Compound & Space group & Method & Average distance from O to its 6 nearest neighbors [Å] & Average distance from Se to its 6 nearest neighbors [Å] \\
\hline
La$_{8}$SeO$_{3}$ & Cm, #8 & r²SCAN & 2.606 & 2.933 \\